{"formula": "MgCu4O5", "sg": "I4/m, #87", "xc": "hybrid DFT (HSE06)", "calculated least direct gap [eV]": 3.19}
{"formula": "VSb", "sg": "Cmcm", "xc": "r2SCAN+rVV10", "net magnetic moment [μB/atom]": 0.00}